First-principles data

Within HSE06 on r²SCAN geometries, an O atom (neighbours Zn at 1.89 Å (which has 4 O), In at 2.18 Å (5 O), In at 2.20 Å (5 O), In at 2.24 Å (6 O); 2.63 Å from the defect) at interstitial H (charge -1; as H on metal; nearest metals In at 1.8 Å, In at 2.3 Å, Ga at 3.2 Å, Zn at 3.5 Å and Ga at 3.5 Å) in low-density amorphous InGaZnO4 (5.53 g/cm³) (remark: such values missed their lab check; a learned potential made the glass; usually not the lowest form at this charge) is found to have a quadrupole coupling C_Q of ¹⁷O of 1.06 MHz and a field-gradient asymmetry η of 0.55.
Au2Y [I4/mmm] was studied in PBEsol + Boltzmann transport with electron-phonon scattering (remark: the same calculation in r2SCAN missed its lab check on Hall coefficients for a constant mean free path; the functionals disagree on the Hall coefficient's sign), where its ordinary weak-field Hall coefficient at 295 K (negative if electron-like) (field along a) equals -1.08 ×10⁻¹⁰ m³/C, its ordinary weak-field Hall coefficient at 295 K (negative if electron-like) (field along c) equals 2.51 ×10⁻¹⁰ m³/C and its ordinary weak-field Hall coefficient at 295 K (negative if electron-like) (averaged over directions) equals 0.119 ×10⁻¹⁰ m³/C.
Within harmonic transition-state theory on r²SCAN+rVV10//rev-vdW-DF2, the reaction Zr(cyclo[CCHCHCHCH])(N(CH3)2)3* → Zr(N(CH3)2)3* + cyclo[CCHCHCHCH]* on Si-terminated ZrSi2(021) (axes c < a < b) (remark: the same calculation in rev-vdW-DF2 missed its lab check on barriers) is found to have a log10 of the forward rate constant in s⁻¹ (200 °C) of 0.8, a log10 of the forward rate constant in s⁻¹ (300 °C) of 3.2, a log10 of the forward rate constant in s⁻¹ (400 °C) of 4.8 and a log10 of the backward rate constant in s⁻¹ (300 °C, per site at unit coverages) of 2.5.
MoCp2 adsorbed on Si-terminated tetragonal MoSi2(112) was studied in rev-vdW-DF2 (remark: this method missed its lab check), where its formation energy (against Mo(s), CH4(g) and H2(g)) equals 10.21 eV.
Within ωB97M(2)//PBE0-D3(BJ), the gas-phase reaction Ca(iPr-amd)2 → Ca(iPr-amd) + iPr-amd (iPr-amd: N,N'-diisopropylacetamidinato) (remark: not checked against measurements) is found to have a bond dissociation enthalpy at 298 K of 424.8 kJ/mol.
Within ωB97M-V/SMD//B3LYP-D4, HF2⁻-induced Ge–O bond breaking in the oxidized-SiGe model compound Ge(OH)2F-OSiH3 in water (3 added explicit waters, c(etchant) = 1 mol/L, along the associative path) (remark: this method missed its lab check) is found to have a Gibbs energy of the fourth transition state relative to the separated reactants (Ge-O breaks, 25 °C) of -1.8 kJ/mol and a Gibbs energy of the product complex relative to the separated reactants (25 °C) of -18.6 kJ/mol.
Within r²SCAN, CsCl-type RhAl(110) with a flat, clean surface (primitive surface cell) (remark: not checked against measurements) is found to have a fraction of electrons reflected into another band of 0.02.
A Ga atom (neighbours O at 1.83, 1.93, 1.98, 2.13 and 2.16 Å; nearest metal Ga at 2.99 Å; 3.9 Å from the defect) at an O vacancy (charge +1; the missing O was bonded to 2 Ga and 2 Zn; nearest metals Ga at 1.8 Å, Ga at 1.8 Å, Zn at 2.3 Å, Zn at 2.4 Å and Zn at 3.5 Å) in amorphous Ga-Zn mixed oxide with a molar Ga-to-Zn ratio of 1:1 was studied in HSE06 on r²SCAN geometries (remark: not checked against measurements; a learned potential made the glass; this method's Ga and In couplings were 30 to 70% too small in two measured radicals; the isotropic part lacks core polarization; this form is never the stable one in HSE06), where its isotropic ⁶⁹Ga hyperfine coupling equals 109 MHz, its principal ⁶⁹Ga hyperfine value (smallest in size) equals 107 MHz, its principal ⁶⁹Ga hyperfine value (middle in size) equals 107 MHz and its principal ⁶⁹Ga hyperfine value (largest in size) equals 114 MHz.
the cleavage of the Si–O bond in the Zr silicate model cluster Si(OH)3-OZr(OH)3 by aqueous HF2⁻ (3 added explicit waters, c(etchant) = 1 mol/L, along the associative path) was studied in ωB97M-V/SMD//B3LYP-D4 (remark: this method missed its lab check; the change with temperature is unreliable; the metal has fewer neighbors than in many solids, so may react far more easily than its film; the metal may hold too few waters; forms with a further bridge, which can be much lower, were left out), where its Gibbs energy barrier at 80 °C (largest rise from the reactants or any minimum reached first) equals 46.3 kJ/mol and its log10 of the Eyring rate per bond in s⁻¹ (80 °C, 1 mol/L of etchant) equals 6.0.
the reaction MoO(NH)(OH)Cl* → Mo(NH)(OH)Cl* + O* on Mo/N-terminated β-Mo2N(001) was studied in r²SCAN+rVV10//rev-vdW-DF2 (remark: the same calculation in rev-vdW-DF2 missed its lab check; the program warned about an electronic state), where its activation barrier from the adsorbed reactant equals 1.69 eV.
The etch step (*O)3SiF + H2O(g) → (*O)2SiF(OH) + *OH (H2O breaking the Si-O back bond) on α-cristobalite SiO2(101) with 4.9 single silanols per nm² (1.63 nm² cell) was studied in r²SCAN+rVV10, where its Bader charge of the reacting Si atom at the transition state equals 3.36 e and its Bader charge of the reacting H atom at the transition state equals 0.66 e.
Mo3Al8 [C2/m] was studied in PBEsol + Boltzmann transport (remark: the same calculation in r2SCAN missed its lab check; it has a gap in HSE06, so may be no metal), where its phonon-limited resistivity at 673 K (xx, along a) equals 313 μΩ cm, its phonon-limited resistivity at 673 K (yy, along b) equals 652 μΩ cm, its phonon-limited resistivity at 673 K (zz) equals 370 μΩ cm, its phonon-limited resistivity at 673 K (xz) equals -97.1 μΩ cm and its phonon-limited resistivity at 673 K (averaged over directions) equals 377 μΩ cm.
Within rev-vdW-DF2//r²SCAN+rVV10, the reaction [C2H6N]* + Ru(tmm)(CO)3 → [C2H6N]Ru(tmm)(CO)2* + CO (Ru(tmm)(CO)3 = tricarbonyl(trimethylenemethane)ruthenium) at a full inhibitor layer of bis(dimethylamino)dimethylsilane (bound by SiMe2(NMe2)2 → SiC4H12N* + C2H6N*; 1.3 per nm²) on clean C54-TiSi2(001) (supercell area of 1.57 nm²) (remark: not checked against measurements; the slab has a lower form) is found to have a reaction energy (from the separated reactants to the separated products) of 2.15 eV.
Within RPBE, the W_Cu defect in Al2Cu [I4/mcm] (remark: not checked against measurements) is found to have a formation energy relative to that of W's most stable site (extreme Cu-rich limit, where a native defect costs no energy) of 0.71 eV, a formation energy relative to that of W's most stable site (extreme Al-rich limit, where a native defect costs no energy) of 0.00 eV and a formation energy relative to that of W's most stable site (chemical potentials midway between their two extremes) of 0.15 eV.
H_i-V_O in HfSiO4 [I4_1/amd] (charge 0, spin 1/2, about Cs symmetry, nucleus: Hf with 7 O at 2.12 to 2.25 Å, with the most spin) was studied in DD-PBE0 on HSE06 geometries (remark: this charge is never the stable one), where its net spin on the atom (in its Voronoi cell) equals 0.305 electrons.
Within DD-PBE0 on HSE06 geometries, the V_Ge defect in rutile GeO2 (charge -3, spin 1/2, about C1 symmetry, nucleus: Ge with 6 O at 1.76 to 1.98 Å, 4.33 Å from the atom with the most spin) is found to have a quadrupole coupling eQVzz/h of ⁷³Ge of 24.3 MHz and a net spin on the atom (in its Voronoi cell) of -0.001 electrons.
an isolated pair of neutral Ti and Au atoms (lowest electronic state found, classical scattering by the repulsive part of the potential, Ti striking Au at rest, by laboratory energy) was studied in scalar-relativistic r²SCAN (remark: not checked against measurements), where its nuclear stopping cross section (at 124 eV) equals 169 eV Å², its nuclear stopping cross section (at 373 eV) equals 325 eV Å², its nuclear stopping cross section (at 1243 eV) equals 613 eV Å² and its nuclear stopping cross section (at 3729 eV) equals 989 eV Å².
Within ωB97M-V//ωB97X-D3(BJ), the gas-phase dissociation styrene → Ph + C2H3 (remark: not checked against measurements) is found to have a bond dissociation energy at 0 K of 4.94 eV.
Within r²SCAN+rVV10//rev-vdW-DF2, CH3CCCCH3* → CH3CCCCH2* + H* on Mo(110) (remark: not checked against measurements) is found to have a reaction energy (each species adsorbed separately) of -0.15 eV.
O_Si in NiSi2(111) (Si termination, depth 4.6 Å) (optimized geometry has O off its nominal site) was studied in r²SCAN+rVV10 on rescaled rev-vdW-DF2 geometries (remark: the same calculation in rev-vdW-DF2 missed its lab check on pure metals), where its substitution energy (O taken from gaseous H2O minus H2, Si returned to solid Si) equals 1.74 eV.
Within scalar-relativistic r²SCAN, the He + Be system (two neutral atoms in free space) (lowest of the calculated electronic states) is found to have a highest occupied orbital energy (2 Å apart) of -5.24 eV, a highest occupied orbital energy (2.2 Å apart) of -5.40 eV, a highest occupied orbital energy (2.4 Å apart) of -5.51 eV, a highest occupied orbital energy (2.6 Å apart) of -5.59 eV, a highest occupied orbital energy (2.8 Å apart) of -5.64 eV and a highest occupied orbital energy (3 Å apart) of -5.68 eV.
the gas-phase reaction HfCl4 + Si(NH2)(OSiH3)3 → Hf(NH2)Cl3 + SiCl(OSiH3)3 (second reactant: a molecular model of an amino group on oxide; surface modeled: silicon oxynitride) was studied in ωB97X-D3(BJ) (remark: another of the model's groups binds in the highest saddle, which may lie too low), where its activation entropy at 298 K and 1 bar (from separated reactants, singlet path) equals -241.3 J/(mol K) and its zero-point contribution to the activation enthalpy (from separated reactants, singlet path) equals 11.3 kJ/mol.
Pca2₁ HfO2 ((001) layer biaxially strained by 0%) was studied in r²SCAN (remark: not checked against measurements), where its mean static permittivity (at fixed strain) equals 21.6, its static permittivity normal to the film (at fixed strain) equals 22.0, its mean optical permittivity equals 4.71, its static permittivity along the long axis a (at fixed strain) equals 19.2, its static permittivity along b (at fixed strain) equals 23.7 and its static permittivity along the polar axis c (at fixed strain) equals 22.0.
interstitial O at the (111) twin boundary in NiSi with the MnP structure (lowest-energy site, one solute atom per 1.14 nm²) was studied in r²SCAN, where its shortest O-Si distance from the solute equals 1.65 Å, its shortest O-Ni distance from the solute equals 1.99 Å, its Bader charge of the O solute equals -1.68 e and its Voronoi volume of the O solute equals 12.0 Å³.